Simulation summary

Q: What does r²SCAN+D3(BJ)-ATM give for TiSi3C4 [Pmm2, #25] (under biaxial strain of +1% in the (001) plane)?
A: The static k value is 13.8.

Task: estimate the DFT (r2SCAN) result for CdZn3O4 [Amm2, #38].
Answer: directionally averaged hole effective mass (harmonic mean) 0.417 m0

Task: estimate the MACE-MPA-0+D3(BJ) (machine-learned potential) result for LuSbBr6 [C2, #5].
Answer: GH 5.79 GPa, Young's modulus (Voigt–Reuss–Hill average) 14.43 GPa and Hill-averaged Poisson ratio 0.247

Q: What does PET-OMat-S (machine-learned potential) give for CsYIn2I4Br2 [P1] (+1% uniaxial strain along [001])?
A: The mean atomic volume is 48.9 Å3/atom.

Task: estimate the MACE-MPA-0 (machine-learned potential) result for Ba3Ca3Bi2SbH3 [R32, #155] (at 4 GPa).
Answer: mean atomic volume 26.6 Å3/atom

Task: estimate the hybrid DFT (HSE06) result for SrIn5 [P6/mmm, #191] ([11-20]–[0001] shear strain: +1.12%).
Answer: lowest optical-branch frequency at the BZ center (negative for an imaginary mode) 39.12 1/cm

Task: estimate the hybrid DFT (HSE06) result for Zn3Al [P-6m2, #187] (remark: doubtful).
Answer: average electron speed at the Fermi level 11.21 10⁵ m/s

Q: What does PBEsol+DMFT give for HfRhCo4 [F-43m, #216] (in the NbRhCo4 lattice)?
A: The max. long-lived d moment (PM state) is 0.633 μ_B, the largest instantaneous d-shell magnetic moment is 1.548 μ_B and the mass enhancement factor is 1.894.